Computed values

[r2SCAN] In2Ga2AlP5 (Cm): average electron effective mass = 0.34 m0
[r2SCAN] alpha-cesium lead iodide: average electron effective mass = 0.18 m0
[PBE] W3MoSeS5Te2 (Pm): average electron effective mass = 0.68 m0
[PBE+D3(BJ)] In3GaS4 (Pm): average electron effective mass = 0.16 m0
[LDA] BiSbSTe2 (R3m): average electron effective mass = 0.20 m0
[PBE] MgCdZn6O8 (Imm2): average electron effective mass = 0.17 m0
[PBE+D3(BJ)] In2SeS (R3m): average electron effective mass = 0.11 m0
[r2SCAN] BaSrTe2O6 (Pm): average electron effective mass = 1.62 m0
[r2SCAN] Y2ScGaN4 (C2/m): average electron effective mass = 0.32 m0
[PBE] BN (P-6m2) (remark: doubtful): average electron effective mass = 0.83 m0
[LDA] Mg2CdZnS3O (Pm): average electron effective mass = 0.21 m0
[LDA] InGaSe2 (R3m) (remark: doubtful: the gap is so narrow that the bands may be inverted): average electron effective mass = 0.06 m0
[PBEsol] ScInN2 (C2/m): average electron effective mass = 0.44 m0
[r2SCAN] Ge4SnSiN8 (R3m): average electron effective mass = 0.42 m0
[PBE] Hg2Mg3Zn3S4Se4 (P1): average electron effective mass = 0.13 m0
[PBE] Y3NbO7 (Cmcm) (remark: doubtful): average electron effective mass = 1.94 m0
[WC] Mg2Zn5CdO8 (Pm): average electron effective mass = 0.18 m0
[r2SCAN+rVV10] HfSn4S10 (C2/m), sheet, 2 layers (remark: doubtful: the k-mesh, or the interpolation on it, may be too coarse): average electron effective mass = 0.78 m0
[r2SCAN] ilmenite-type lithium tantalate: average electron effective mass = 2.84 m0
[PBE+D3(BJ)+SOC] Cd3SSeTe (Imm2) (remark: doubtful: the gap is so narrow that the bands may be inverted): average electron effective mass = 0.05 m0
[LAK] Al4GeO8 (C2/m): average electron effective mass = 0.43 m0
[rev-vdW-DF2] SnZnS2 (R3m), 2D slab, 1 layer: average electron effective mass = 0.56 m0
[r2SCAN+D3(BJ)] K4ZnAsP (R3m): average electron effective mass = 0.28 m0
[r2SCAN] scandium aluminate (Cm): average electron effective mass = 2.00 m0
[PBEsol] HfZrTiSiO8 (I-4m2): average electron effective mass = 1.70 m0
[rev-vdW-DF2] Hf2TiS6 (C2/m), 2D slab, 2 layers: average electron effective mass = 0.54 m0
[r2SCAN+D3(BJ)] HfZrS2Se2 (Cm) (remark: doubtful): average electron effective mass = 0.59 m0
[LDA] GeSb2S2Te2 (R3m): average electron effective mass = 0.18 m0
[PBE+D3(BJ)] antimony telluride (Pnma), 2D slab, 2 layers (remark: doubtful): average electron effective mass = 0.15 m0
[LDA+U] Ba2MoWO8 (I-4): average electron effective mass = 1.84 m0
[rev-vdW-DF2] CsRbSnBrCl5 (Imm2): average electron effective mass = 0.54 m0
[r2SCAN] KCuNb2O6 (R32): average electron effective mass = 0.50 m0